DFT results

Li8TaNb7O24 in R3, (11-20) surface, terminated by a half layer of O, with a half layer of O and 2 O beneath, from the bulk band edges / r2SCAN / valence band maximum below the vacuum level 8.5 eV
K2SrCr2O8 in R-3m, (01-15) surface, ending in O over 2 O, from the bulk band edges / HSE06 / valence band maximum below the vacuum level 7.9 eV
K2HgCl4·H2O in Pbam, (1 0 1) surface, K-terminated, with KH beneath, from the bulk band edges / HSE06 / valence band maximum below the vacuum level 6.9 eV
hexagonal BaAl2O4 in P63, (10-10) surface, Ba4O4-terminated, with O beneath, from the bulk band edges / HSE06 / valence band maximum below the vacuum level 5.8 eV
Sr8Bi4OF2 in I4/mmm, (101) surface, ending in SrO over Sr, from the bulk band edges / r2SCAN+rVV10 / valence band maximum below the vacuum level 2.5 eV
GaAl4Sb5 in Imm2, (110) surface, ending in half a plane of Ga over Sb, from the bulk band edges / HSE06 / valence band maximum below the vacuum level 5.0 eV
MoO3-II, (0 0 1) surface, O-terminated, with Mo beneath, from the bulk band edges / HSE06 / valence band maximum below the vacuum level 9.6 eV; vs experiment: MoO3 (Pnma): ionisation energy = 9.5 eV
α-MnSO4, (1 1 0) surface, terminated by a half layer of Mn, with O beneath, from the bulk band edges / HSE06 / valence band maximum below the vacuum level 7.2 eV
Ba2BiScO6 in Fm-3m, (100) surface, ending in Ba2O2 over BiScO4, from the bulk band edges / r2SCAN / valence band maximum below the vacuum level 4.2 eV
Sr3Se2S in P-3m1, (10-10) surface, terminated by Se (out of SrSe), with Sr (out of SrSe) and SrS beneath, from the bulk band edges / HSE06 / valence band maximum below the vacuum level 7.0 eV
Ca5Ga2Sb6 in Pbam, (010) surface, ending in half a plane of Ca over Ca and Sb, from the bulk band edges / r2SCAN+rVV10 / valence band maximum below the vacuum level 3.1 eV
C28H22CuN8O6 in P-1, (0 1 0) surface, H-terminated, with O (out of CHO), H, a half layer of H, H, 2 N, C, CH (out of CHO) and O beneath, from the bulk band edges / HSE06 / valence band maximum below the vacuum level 6.0 eV
anorpiment (As2S3), (0 1 1) surface, S-terminated, with S, As, As and S beneath, from the bulk band edges / r2SCAN+rVV10 / valence band maximum below the vacuum level 6.1 eV
CaScO(BO3) in Pnma, (1 1 0) surface, terminated by a half layer of O, with O beneath, from the bulk band edges / HSE06 / valence band maximum below the vacuum level 6.3 eV
MnSiO3 in Pbcn, (0 1 0) surface, MnO2-terminated, with Mn beneath, from the bulk band edges / HSE06 / valence band maximum below the vacuum level 6.7 eV
SrCd2Sb2 in P-3m1, (10-11) surface, Cd-terminated, with Sb beneath, from the bulk band edges / r2SCAN+rVV10 / valence band maximum below the vacuum level 3.9 eV
columbite-type MgV2O6 in Pbcn, (1 0 0) surface, O-terminated, with V beneath, from the bulk band edges / HSE06 / valence band maximum below the vacuum level 8.8 eV
Ca4GeSe5 in I4, (1 1 0) surface, GeSe-terminated, with CaSe beneath, from the bulk band edges / r2SCAN+rVV10 / valence band maximum below the vacuum level 5.8 eV
Ti6Ga2O in Fm-3m, (1 1 0) surface, terminated by 2 Ti, with Ti2Ga2O beneath, from the bulk band edges / r2SCAN / valence band maximum below the vacuum level 3.7 eV
Ba2ZnS3 in Pnma, (0 1 3) surface, Zn-terminated, with Ba beneath, from the bulk band edges / r2SCAN+rVV10 / valence band maximum below the vacuum level 4.5 eV
BaMg2P2 in P-3m1, (0001) surface, ending in half a plane of Ba over P, from the bulk band edges / HSE06 (remark: The ionisation energy lies outside the usual range, so it may be wrong) / valence band maximum below the vacuum level 1.7 eV
K2Na(NH2)3 in P42/m, (1 0 0) surface, terminated by 2 H, with 2 H, 2 N, 2 H, NaN (out of NaNH2) and 4 K beneath, from the bulk band edges / r2SCAN / valence band maximum below the vacuum level 5.0 eV
C15H16AgN3O3S in P-1, (1 0 0) surface, terminated by H (out of CH3S), with a half layer of H, C, a half layer of H, CH2S (out of CH3S) and C beneath, from the bulk band edges / HSE06 / valence band maximum below the vacuum level 5.5 eV
Ga(SO4)F in P-1, (1 0 0) surface, terminated by a half layer of O, with S, a half layer of O and O beneath, from the bulk band edges / HSE06 / valence band maximum below the vacuum level 11.5 eV